Computed values

Boltzmann equation in r2SCAN, with Al's mass set to 54 gives AlSiCN [Pmn2_1] (temperature: 300, mass of: Al, mass: 54.0) a share of the lattice thermal conductivity that is tunnelling between modes at 300 K by the Boltzmann equation in r2SCAN, with one element's mass changed of 0.04 %, a share of the heat-carrying phonons' scattering that is by four-phonon collisions at 300 K by the Boltzmann equation in r2SCAN, with one element's mass changed of 1.7 %, a free path beyond which half of the heat is carried at 300 K by the Boltzmann equation in r2SCAN, with one element's mass changed of 504.4 nm, a lattice thermal conductivity along a at 300 K by the Boltzmann equation in r2SCAN, with one element's mass changed of 205.12 W/(m K), a lattice thermal conductivity along b at 300 K by the Boltzmann equation in r2SCAN, with one element's mass changed of 149.75 W/(m K) and a lattice thermal conductivity along c at 300 K by the Boltzmann equation in r2SCAN, with one element's mass changed of 158.26 W/(m K).